Computed values

* hydroxylated monoclinic ZrO2 (-111) facet with 4.5 μ-OH groups per nm², surface Zr atom (bonded to 6 O, and to O of the adsorbate; 1.6 Å below the adsorbate-free surface's top heavy atom; one of 2 alike) beside intact adsorbed acetylacetone (enol), at a coverage of 0.75/nm²: r2SCAN+rVV10 (remark: at best metastable, as a reacted form is lower; a bond of the surface opens) smallest bond length d(Zr–O) 2.02 Å, Zr-O bond length (max) 2.31 Å, surface–adsorbate Zr–O bond length 2.48 Å